Calculated properties

formula  functional  remark  standard deviation over sites of the lowest single-hop barrier (charge -1, Cl moves to another place) [eV]
Cl interstitial in amorphous In-Ga-O (In:Ga = 1:1)  r2SCAN meta-GGA  a learned potential made the glass; not checked against measurements; a lower hop is often missed; one hop doesn't show how mobile it is  0.69